First-principles data

We ran r2SCAN on Ag2BaS4Sn [I222, no. 23] and found that its electron effective mass is 0.33 electron masses.

We ran r²SCAN+rVV10 on AsBiSr2Zn [P2_1/m, no. 11] and found that its electron effective mass is 0.48 electron masses.

We ran r²SCAN+rVV10 on ordered Mg0.25Hg0.75Se [I-42m, no. 121] and found that its electron effective mass is 0.05 electron masses.

When Be2Cl8CsV [R-3, no. 148] is calculated with r²SCAN+U+rVV10, the electron effective mass is 10.00 electron masses.

We ran r2SCAN on In2AlN3 [Cmc21] and found that its electron effective mass is 0.16 electron masses.

When CrHo2S4 [Pca2_1, no. 29] is calculated with r2SCAN, the electron effective mass is 0.64 electron masses.

We ran r²SCAN+rVV10 on AuCl4K [P2_1/c, no. 14] and found that its electron effective mass is 1.10 electron masses.

When K4O8Pb3 [R-3m, no. 166] is calculated with r2SCAN, the electron effective mass is 0.41 electron masses.

We ran r²SCAN+rVV10 on WMoTe4 [P-6m2] and found that its electron effective mass is 0.55 electron masses.

When Cu3NbTe3S [R3m] is calculated with r²SCAN+rVV10, the electron effective mass is 1.00 electron masses.

We ran r2SCAN on F10PuRb4 [P4/m, no. 83] and found that its electron effective mass is 15.00 electron masses.

When Rb2(SH)Br [P21/m] is calculated with r²SCAN+rVV10, the electron effective mass is 0.40 electron masses.

When C22H42 [P-1, no. 2] is calculated with r²SCAN+rVV10, the electron effective mass is 2.40 electron masses.

When C8H9NO9Zn [P-1, no. 2] is calculated with r²SCAN+rVV10, the electron effective mass is 12.00 electron masses.

When MgH2P2O6·4H2O [P-1, no. 2] is calculated with r²SCAN+rVV10, the electron effective mass is 0.96 electron masses.

When Li2In2Te3S [C2] is calculated with r²SCAN+rVV10, the electron effective mass is 0.28 electron masses.